{"compound": "single Ni interstitial in densified amorphous SiO2", "system": "charge state 0, averaged over cells", "method": "r2SCAN meta-GGA", "remark": "the glass is a bond-switching model; an electronic state is unsure", "QTAIM charge of Ni at the transition state of migration [e]": 0.26, "total magnetic moment at the transition state of migration [Bohr magnetons]": 0.0, "nearest-neighbour distance of Ni at the migration saddle point [Å]": 1.90, "deformation energy of the glass at the diffusion transition state [eV]": 0.95}